ZnIn$_{2}$GeP$_{4}$ [I$\bar{4}$2m] by r2SCAN+rVV10 => ΔH$_{f}$ -0.29 eV/atom
LiCuSnS3 [Cc] by DFT-r2SCAN => ΔH$_{f}$ -0.73 eV/atom
Ba$_{3}$SrSn$_{2}$RuO$_{10}$ [Cmmm] by DFT-r2SCAN => computed band gap 0.00 eV
Li2YPd2 [P4/mmm] by DFT-r2SCAN => V/N 17.7 Å³/atom